Computed values

Calculations on layered hexagonal (held flat) AlN with Si on 6.25% of the cation sites and compensating vacancies on 2.08% of the cation sites (clamped to the wurtzite phase's (0001) plane at +3% biaxial strain, one quasi-random Al44Si3N48 cell) with HSE06 on r²SCAN+rVV10 geometries (remark: this method missed its lab check) yield a calculated energy gap (counting any defect levels) of 4.57 eV.
Calculations on sphalerite-structure AlN:(Li,Si) with 2.08 at.% Li and 4.17 at.% Si relative to all cations (zero stress, one Al45Si2LiN48 special quasirandom structure (SQS)) with HSE06 on r²SCAN+rVV10 geometries (remark: this method missed its lab check) yield a calculated energy gap (counting any defect levels) of 3.38 eV.
Calculations on Lu:Hf0.5Zr0.5O2 in the antipolar Pbca phase, 6.25 cation% Lu, with compensating V_O on 1.56% of O sites (polar-phase (111) in-plane lattice, ε∥ = -2%, this phase in its lowest-energy epitaxial orientation, single quasirandom Hf15Zr15Lu2O63 supercell) with HSE06 on r²SCAN+rVV10 geometries (remark: not checked against measurements) yield a calculated energy gap (counting any defect levels) of 4.93 eV.
With HSE06 on r²SCAN+rVV10 geometries, we obtain for polar orthorhombic (Pca21) ZrO2 with In on 6.25% of the cation sites and compensating vacancies on 1.56% of the O sites ((001) film at 0% biaxial strain, one quasi-random Zr30In2O63 cell, uniform polarization reversal with oxygen crossing the cation planes, through Pbcm) a calculated energy gap (at the transition state) of 4.86 eV.
With HSE06 on r²SCAN+rVV10 geometries, we obtain for the 8-formula-unit SrTiO3 perovskite supercell with 4 Pb substituted for Sr (one SQS supercell relaxed to zero stress, P42mc symmetry) (remark: not checked against measurements) a calculated energy gap of 3.10 eV.
With r²SCAN+rVV10, we obtain for a bilayer of PtSSe (Se-Pt-S from the bottom) on SnS2 in AbC AcB stacking (sites lettered from the bottom, anions in capitals, strained to a common lattice) (remark: not checked against measurements) a calculated energy gap of 0.82 eV.
Calculations on sphalerite-structure AlN:(Be,Si) with 4.17 at.% Be and 4.17 at.% Si relative to all cations (zero stress, one Al44Be2Si2N48 special quasirandom structure (SQS)) with HSE06 on r²SCAN+rVV10 geometries (remark: this method missed its lab check) yield a calculated energy gap (counting any defect levels) of 3.97 eV.
With HSE06 on r²SCAN+rVV10 geometries, we obtain for the 180° domain wall on (110) in polar orthorhombic (Pca21) Hf0.75Zr0.25O2 (with the tetragonal pattern reversed and the polar layers in register, cations ordered with one Zr in each 12-atom cell) (remark: not checked against measurements) a calculated energy gap (of a single domain, on the supercell's k-mesh) of 5.83 eV, a calculated energy gap (with the walls, on the supercell's k-mesh) of 5.85 eV, a VBM position relative to the single-domain VBM of -0.02 eV and a change in conduction band minimum from the single-domain value of 0.00 eV.
With HSE06 on r²SCAN+rVV10 geometries, we obtain for polar orthorhombic (Pca21) HfO2 with Al on 6.25% of the cation sites and V on 6.25% of the cation sites (σ = 0, Hf28Al2V2O64 SQS (one configuration), homogeneous P reversal through P4_2/nmc) (remark: the tetragonal structure is distorted) a calculated energy gap (at the transition state) of 3.49 eV.
Calculations on wurtzite-type AlN with yttrium substituted on 8.33% of the cation sites ((0001) film, +3% biaxial strain, Al44Y4N48 SQS cell, homogeneous polarization switching via the h-BN-like structure) with HSE06 on r²SCAN+rVV10 geometries yield a calculated energy gap (at the transition state) of 3.91 eV.
Calculations on a bilayer of HfSSe (Se-Hf-S from the bottom) on SnS2 in AbC BaC stacking (sites lettered from the bottom, anions in capitals, strained to a common lattice) with HSE06 on r²SCAN+rVV10 geometries (remark: not checked against measurements) yield a calculated energy gap of 1.35 eV.
Calculations on an antiparallel MgCl2/SnS2 heterobilayer with AbC AcB stacking (MgCl2 on top) (stacking sequence read from the bottom up, capital letters denote anions, lattice-matched by strain) with r²SCAN+rVV10 (remark: not checked against measurements) yield a calculated energy gap of 1.95 eV.